At the MACE-MPA-0 (machine-learned potential) level, MoP2 (C2/m) (remark: without LO-TO splitting) shows a highest optical phonon frequency at Γ of 332 1/cm.
At the SevenNet-0 (machine-learned potential) level, Cr4NiGaC2 (P-6m2) (remark: without LO-TO splitting) shows a highest optical phonon frequency at Γ of 606 1/cm.
According to PET-OMat-S (machine-learned potential), Ba5Zn6 (P-6m2) (remark: without LO-TO splitting) has a highest optical phonon frequency at Γ of 166 1/cm.
According to DFT (PBEsol), ZrScZn4 (P63mc) (remark: without LO-TO splitting) has a highest optical phonon frequency at Γ of 264 1/cm.
According to r2SCAN meta-GGA, Na2Cd2PSb (R3m) (remark: without LO-TO splitting) has a highest optical phonon frequency at Γ of 266 1/cm.
At the MACE-MPA-0 (machine-learned potential) level, Hf2ZrFe4Ge4 (Immm) (remark: without LO-TO splitting) shows a highest optical phonon frequency at Γ of 267 1/cm.
At the PET-OMAD-S (machine-learned potential) level, Sr2GePtO6 (Fm-3m) (remark: without LO-TO splitting) shows a highest optical phonon frequency at Γ of 799 1/cm.
At the MACE-MPA-0 (machine-learned potential) level, CrIr2Sn (Fm-3m) (remark: without LO-TO splitting) shows a highest optical phonon frequency at Γ of 185 1/cm.
At the DFT (PBEsol) level, ThFe2Si2 (I4/mmm) (uniaxial [100] strain of -2.4%) (remark: without LO-TO splitting) shows a highest optical phonon frequency at Γ of 437 1/cm.
At the MACE-MPA-0 (machine-learned potential) level, Mg3HfTi2Ni6 (Cmmm) (remark: without LO-TO splitting) shows a highest optical phonon frequency at Γ of 263 1/cm.
According to PET-OMAD-S (machine-learned potential), SrRh6Sn3P (P-6m2) (remark: without LO-TO splitting) has a highest optical phonon frequency at Γ of 335 1/cm.
At the SevenNet-l3i5 (machine-learned potential) level, Mg3Sc2O6 (R3m) (remark: without LO-TO splitting) shows a highest optical phonon frequency at Γ of 656 1/cm.
According to rVV10, C6H8Al2O4 (P-1) (remark: without LO-TO splitting) has a highest optical phonon frequency at Γ of 3517 1/cm.
At the PET-MAD-S 1.6 (machine-learned potential) level, ZnPdAg3 (Cm) (remark: without LO-TO splitting) shows a highest optical phonon frequency at Γ of 180 1/cm.
According to MACE-MPA-0+D3(BJ) (machine-learned potential), Li3NbSeTe3 (R3m) (remark: without LO-TO splitting) has a highest optical phonon frequency at Γ of 417 1/cm.
At the DFT (PBEsol) level, Nb6ZnBi2 (P-62m) (remark: without LO-TO splitting) shows a highest optical phonon frequency at Γ of 293 1/cm.